Calculated properties

compound  space group  system  theory  remark  result  experimental value
TiSnBa₂O₆  P4/mmm, #123  (110)-plane biaxial strain: +1%  PBEsol  -  εzz (z normal to the (110) plane) -0.602 %  -
GeSi3C3Sn  Pmm2  -  PBEsol  -  calculated bandgap energy 0.00 eV  -
Bi₄SnTe₇  P3̄m1, #164  (0001)-plane biaxial strain: -1.5%  rev-vdW-DF2  -  E(ε) − E(0) 3.036 meV/atom; mean in-plane stress σ∥ (positive = tensile) -0.951 GPa  -
SnTiCa₂O₆  Pmm2, #25  -  r2SCAN  doubtful: the cell is unstable against strain in DFT  incompressibility 146 GPa  -
zinc-blende AlP  F-43m  at 6 GPa  HSE06@PBE  -  calculated lowest direct band-gap energy E_dir 4.628 eV  AlP (zincblende, F-43m) at ambient pressure: smallest direct gap 3.62 eV (298 K)
Sn₃Zn₃Pt₁₀  Amm2, #38  -  PBEsol  -  lattice parameter a 8.074 Å; b-axis lattice constant 7.683 Å; c-axis lattice parameter 8.081 Å; D_calc 16.58 g/cm^3; nearest-neighbor distance averaged over all atoms 2.681 Å; minimum distance from Zn to its nearest neighbors 2.635 Å  -
SnO2  P63mc  +4.5% biaxial strain in the (0001) plane, other dimensions held  PBE+D3(BJ)  -  nearest-neighbor distance averaged over all atoms 2.165 Å; minimum distance from Sn to its nearest neighbors 2.162 Å; longest Sn bond length in the first coordination shell 2.170 Å  -
Re₂S₃Se  P3̄m1, #164  -  r2SCAN+D3(BJ)  -  D_calc 8.245 g/cm^3; nearest-neighbor distance averaged over all atoms 2.405 Å; lattice parameter a 3.239 Å; c-axis lattice parameter 24.27 Å; average distance from the Re site to its 6 nearest neighbors 2.422 Å  -
RuScLa₂O₆  Fm3̄m, #225  -  revPBE  -  N(E) within ~0.2 eV of EF 0.338 states/eV per atom; spin polarisation in the vicinity of the Fermi level -79.90 %; maximum atom-resolved spin moment 0.677 μ_B  -
SnCdAu₁₀  C2, #5  (001)-plane biaxial strain: -0.75%  PBE  -  mean atomic volume 18.7 Å³/atom  -
HfGe2SiO8  P3  +1.2% biaxial strain in the (0001) plane  CHGNet 0.3.0 (machine-learned potential)  -  mean atomic volume 19.7 Å³/atom  -
SiSn  Pm3̄m, #221  -  PBEsol  -  D_calc 5.924 g/cm^3; nearest-neighbor distance averaged over all atoms 2.990 Å; lattice parameter a 3.452 Å; minimum pair distance r_min around Sn sites 2.990 Å  -
Si2N2O  Cmc21  +1% biaxial strain in the (100) plane  WC  -  conduction-band effective mass 0.51 mₑ  -
AlSc₄YN₆  P4mm, #99  -  PBE  doubtful: it includes the strain energy of another functional's geometry  formation energy -1.66 eV/atom  -
Pt₈GeSi₇  Pm, #6  [001] axis strained by -3%, remaining dimensions unchanged  PBEsol  -  N(E) within ~0.4 eV of EF 0.244 states/eV per atom; E(ε) − E(0) 13.43 meV/atom; uniaxial stress (tension positive) -9.670 GPa  -
Ga2Se3  R-3m  -  LDA  -  formation energy -0.45 eV/atom  Ga2Se3 (phase not stated): formation enthalpy -406 kJ/mol (298 K, emf cell)